Computed values

According to rev-vdW-DF2//r2SCAN+rVV10, the ligand transfer F* + Si(CH3)3(OCH3) → OCH3* + SiF(CH3)3, which hands OCH3 to a top Zn atom (originally bonded to 4 F and 1 O) on fluorinated wurtzite ZnO(10-10), with 11.9 F per nm² (1.34 nm² cell) (remark: r2SCAN+rVV10 missed its lab check on barriers; a higher saddle may lie on the way; the surface is metastable, as it has a lower form) has an intrinsic barrier from the adsorbed state of 0.62 eV, a transition-state energy relative to the separated reactants of -0.05 eV, a transition-state energy relative to the adsorbed products of 0.86 eV and a largest cumulative energy rise from any state to a later one on the reaction and desorption pathway of 0.62 eV.
According to rev-vdW-DF2//r2SCAN+rVV10, the reaction SiH3(NiPr2) → SiH3* + NiPr2* (dissociative adsorption) on bare Ge(100), with buckled dimers (p(2×2)) (1.28 nm² cell) (remark: r2SCAN+rVV10 missed its lab check on barriers) has a forward reaction barrier from the adsorbed state of 0.79 eV, a transition-state energy relative to the separated reactants of 0.01 eV, a reverse barrier of 0.76 eV and an Ea,overall (largest energy increase from any state to a later one) of 0.79 eV.
According to r2SCAN+rVV10, the reaction O-Fe(C5H5)* + H2O → O-Fe(OH)* + CpH (co-reactant's ligand exchange; following O-H* + FeCp2 → O-Fe(C5H5)* + CpH; the grafted Fe is bonded to one O and one OH of the surface) on α-cristobalite SiO2(101) with 4.9 single silanols per nm² (1.63 nm² cell) (remark: this method missed its lab check on barriers) has a ΔE‡ (from an intermediate) of 0.79 eV, a transition-state energy relative to the separated reactants of -0.24 eV, a reverse barrier from an intermediate of 0.98 eV and a max(Ej − Ei) over all states i and later states j of the reaction path, including the desorbed state of 1.79 eV.
According to HSE06-D3(BJ)//r2SCAN+rVV10, the reaction Si(SiH3)4(g) → Si(SiH3)3* + SiH3* (dissociative adsorption) at two bonded surface atoms (bare Si and bare Si) on otherwise H-terminated Si(110) (1.25 nm² surface cell) (remark: r2SCAN+rVV10 missed its lab check on barriers) has a barrier height ΔE‡ referenced to the adsorbed reactant state of 0.61 eV, a transition-state energy relative to the separated reactants of -0.34 eV, a reverse barrier of 2.34 eV and an overall ΔE‡ (greatest rise from any state to any that follows it) of 0.61 eV.